When an O atom (neighbours Ga at 1.82 Å (which has 4 O), Zn at 1.90 Å (4 O), In at 2.15 Å (5 O); 2.56 Å from the defect) at interstitial H (charge 0; as H on metal; nearest metals Zn at 1.8 Å, In at 2.7 Å, In at 3.0 Å, Zn at 3.4 Å and Zn at 3.5 Å) in a-InGaZnO₄ at a low density of 5.24 g/cm³ is calculated with HSE06 on r²SCAN geometries (remark: a learned potential made the glass; this form is never the stable one in HSE06), the net s spin on the atom (in its PAW sphere) is 0.005 electrons and the net p spin on the atom (in its PAW sphere) is 0.076 electrons.